First-principles data

Formula	Case	Method	Mean bond length from V to F [Å]	Mean bond length from V to hydroxide [Å]	Mean bond length from V to water [Å]	Number of hydrogen bonds donated to the outer waters	Number of hydrogen bonds accepted from the outer waters
aqueous [VF(OH)(H2O)4]⁺ ion	spin-1 octahedral complex	B3LYP-D4/C-PCM with 12 explicit outer waters	1.880	1.904	2.098	9	4